Calculated properties

[r2SCAN+rVV10] rhombohedral WS₂, 2D form, 1-layer-thick film: electron affinity χ = 3.82 eV
[PBE] KNO₃-III, (112̄0) face, 5.5 Å thick: electron affinity χ = 2.71 eV
[rSCAN] polar orthorhombic HfO₂ (Pca2₁), (100) face, 7.8 Å thick: electron affinity χ = 2.93 eV [experiment: HfO2 (phase not stated): electron affinity = 2.7 eV]
[LDA] 2H-SnS2 (P-3m1), sheet, 3 layers: electron affinity χ = 5.41 eV [experiment: SnS2 (P-3m1): electron affinity = 4.24 eV]
[HSE06] Cd₅S₃SeTe (R3m), (112̄0) face, 8.5 Å thick: electron affinity χ = 3.88 eV
[PBE] YCrO₃ (Pnma), (100) face, 11.2 Å thick (remark: not the ground state): electron affinity χ = 3.49 eV
[r2SCAN] monoclinic Ag₂Te, (010) face, 4.4 Å thick: electron affinity χ = 3.84 eV
[PBEsol] Sc₂InAlN₄ (R3̄m), (112̄0) face, 6.3 Å thick: electron affinity χ = 3.49 eV